With LAK on r2SCAN geometries, we obtain for a Ga atom (bonded to 5 O; to 6 O without the defect; 3.89 Å from the defect) at an O vacancy (charge +2; the missing O was bonded to 3 Ga; nearest metals Ga at 1.7 Å, Ga at 2.4 Å, Ga at 2.7 Å, Ga at 2.9 Å and Ga at 3.2 Å) in a-GaZnO (Ga:Zn = 5:1) (remark: such values missed their lab check; a learned potential made the glass) a C_Q (e²qQ/h) of ⁷¹Ga of -20.0 MHz.